Simulation summary

r2SCAN run on YFe4Ge2 in P42/mnm finished: worst-axis resistivity scaling figure of merit ρ0 × λ = 20.5 ×10⁻¹⁶ Ω m², spin polarisation of the current = 47 %
r2SCAN run on RbBa2P5O15 in Pc finished: Vzz(Rb) = 3.17 ×10²¹ V/m², quadrupole asymmetry parameter for rubidium = 0.37, abs(CQ) for Rb = 10.2 MHz, highest Rb NQR frequency = 5.22 MHz
r2SCAN run on Sc6P5Se in C2/m, monoclinic finished: optical absorption per unit volume of a small spherical particle in water between 400 and 700 nm = 12 μm²/μm³, optical absorption per unit volume of a small spherical particle in water between 700 and 1350 nm = 4.5 μm²/μm³
r2SCAN run on V3W5 in P4/mmm, tetragonal finished: modulus of elasticity in shear = 99.3 GPa, modulus of elasticity = 266 GPa, lateral contraction ratio ν = 0.34, crystal density = 15 g cm⁻³, bulk modulus under hydrostatic loading = 274 GPa, elastic anisotropy index Aᵁ = 0.36
HSE06 run on Sr2CaSbO6 in P21/c finished: maximum absolute local magnetic moment on O (atomic-sphere integration) = 0.24 μ_B
r2SCAN run on LiTaO2 in P6_3/mmc, hexagonal finished: VB1–VB2 splitting = 0.32 eV
r2SCAN+rVV10 shifted to the HSE06 gap run on Tl2BiInBr6 in R3, rhombohedral finished: refractive index perpendicular to the c axis at 589 nm = 2.56, refractive index for 589 nm light polarised parallel to the c-axis = 2.48
r2SCAN run on Pd13S2 in P-1 finished: density of states at the Fermi level = 0.57 per eV per atom
r2SCAN+rVV10 run on Cs3La2AcS6 in C2/m finished: energy above the hull (EAH) = 4 meV/atom, cohesive energy = 4.95 eV atom⁻¹, crystal density = 4.59 g cm⁻³, DFT+SOC formation energy = -2.191 eV atom⁻¹
r2SCAN+rVV10 run on C9H11MnN9O2 in C2/c, monoclinic finished: elastic modulus c44 = 3.4 GPa, elastic modulus c55 = 4.1 GPa, elastic modulus c66 = 5.5 GPa, elastic modulus c15 = -0.5 GPa, elastic modulus c25 = 1.5 GPa, elastic modulus c35 = -0.9 GPa
r2SCAN+U+rVV10 run on Mn(CO3)(SO4) in P21/m finished: average Mn Bader charge = 2.05 e, average C Bader charge = 2.34 e, average S Bader charge = 4.14 e, average O Bader charge = -1.22 e
r2SCAN run on Ca3Mg2Ga4 in C2/m, monoclinic finished: density of states at the Fermi level = 0.39 per eV per atom